Calculated properties

* bixbyite In2O3, defect pair of a fluorine atom occupying an oxygen lattice site and a carbon atom occupying an oxygen lattice site, charge 0, spin 1/2, about C1 symmetry, nucleus: In with 5 O at 2.15 to 2.33 Å and 1 C at 2.21 Å, 2.21 Å from the atom with the most spin: HSE06 (remark: this charge is never the stable one) quadrupolar coupling constant CQ of ¹¹⁵In -165 MHz, asymmetry parameter of the electric-field-gradient (EFG) tensor 0.38, local spin population from Voronoi analysis 0.014 electrons, Ns↑ − Ns↓ in the atom's PAW sphere 0.001 electrons, integrated p spin density inside the atomic PAW sphere 0.009 electrons, Nd↑ − Nd↓ in the atom's PAW sphere 0.006 electrons